Simulation summary

[DFT (r2SCAN)] amorphous InGaZnO4 (cooled at 3 K/ps), O atom (bonded to 2 In and 2 Zn; 2.80 Å from the defect) at an O vacancy holding two H (charge 0; as two H on metals; the missing O was bonded to 2 In and 1 Zn; nearest metals In at 2.0 Å, In at 2.1 Å, Zn at 2.2 Å, Ga at 2.9 Å and Zn at 3.3 Å) (remark: such values missed their lab check; a learned potential made the glass): ¹⁷O quadrupolar coupling constant C_Q = -2.68 MHz, asymmetry parameter η of the electric field gradient tensor = 0.66